Formula; Symmetry; Theory; Result
orthorhombic DyCoC2; Amm2, No. 38; DFT-r2SCAN; "CIELAB red-green coordinate a* 4; b* value -7"
Heusler Co2MnSi; -; DFT-r2SCAN; CIELAB red-green coordinate a* 3
orthorhombic LaCu3; Pnma, No. 62; DFT-r2SCAN; chroma C* 9